DFT (r2SCAN) gives Na diffusion via vacancies in tetragonal Ru₂Al₃ (I4/mmm) (substituting for Al, as a complex with a vacant Al site) a QTAIM (Bader) net atomic charge of Na at the saddle point of 0.72 e, a transition-state sodium magnetic moment of 0 μB, a transition-state relaxation volume of -1.3 Å^3, a shortest Na–Ru separation in the transition-state geometry of 2.60 Å and a shortest Na–Al separation in the transition-state geometry of 2.61 Å.

DFT (r2SCAN) predicts that interstitial Na diffusion in hexagonal HfB₂ (P6/mmm) has a QTAIM (Bader) net atomic charge of Na at the saddle point of 0.66 e, a transition-state sodium magnetic moment of 0 μB, a transition-state relaxation volume of 18.3 Å^3, a shortest Na–Hf separation in the transition-state geometry of 2.04 Å and a shortest Na–B separation in the transition-state geometry of 2.15 Å.

DFT (r2SCAN) predicts that amorphous Mo₂C with one added Na atom (relaxed from the largest voids, site-averaged) (remark: a learned potential made the glass) has a net Bader charge on Na in the relaxed resting position of 0.75 e, a Bader volume of Na at rest of 6.5 Å^3, a local magnetic moment of Na in the relaxed position of 0 μB and a separation of the sodium atom from its closest neighbor in the relaxed state of 2.27 Å.

DFT (r2SCAN) gives Na_Nb in a-NbN (arithmetic mean over sites) (remark: a learned potential made the glass) a Bader charge on the Na atom of 0.81 e, an atomic volume of Na from Bader analysis of 6.6 Å^3, a Na magmom of 0 μB and a shortest interatomic distance from Na of 2.23 Å.